Q: What does r2SCAN give for CdNa6Si2 (C2/m, #12)?
A: The nearest-neighbour Cd–Si distance is 2.52 Å, the nearest-neighbour Na–Si distance is 2.98 Å and the first-neighbor distance r(Na–Na) is 3.09 Å.

Task: estimate the r2SCAN result for MnPt4Cu4 (I4/mmm).
Answer: net magnetization 0.44 T and degree of spin polarisation at the Fermi energy -5 %

Task: estimate the r²SCAN+rVV10 result for defect chalcopyrite HgGa2Te4 (I-4).
Answer: elastic stiffness constant C11 49.4 GPa, elastic stiffness constant C12 21.6 GPa, elastic stiffness constant C13 28.4 GPa, elastic stiffness constant C33 50.3 GPa, elastic stiffness constant C44 27.1 GPa and elastic stiffness constant C66 23.5 GPa

Task: estimate the r2SCAN result for Ga2Ir2MgY (P-3m1, #164).
Answer: interband part of Im ε(ω) at a photon energy of 3 eV 12 and interband part of Im ε(ω) at a photon energy of 5 eV 7.3

Task: estimate the r2SCAN result for Ga3W2Nb4C3 (C2/c, #15).
Answer: calculated Eg (with SOC) 0.00 eV

Q: What does r2SCAN give for CrNiB (C2/m)?
A: The hyperbolic bandwidth is 0.00 eV and the average interband dielectric loss factor ε″ over the 800–2500 nm band is 46.

Q: What does r2SCAN give for La2Pd2Au (Cmmm)?
A: The Re εr at 633 nm wavelength is -0.78 and the imaginary part of the dielectric constant at a wavelength of 633 nm is 12.

Task: estimate the r2SCAN result for AlZn2Ti9 (P4/mmm, #123).
Answer: reflectivity for light of wavelength 450 nm 51 %, reflectivity for light of wavelength 550 nm 53 %, reflectivity for light of wavelength 633 nm 58 % and reflectivity for light of wavelength 650 nm 58 %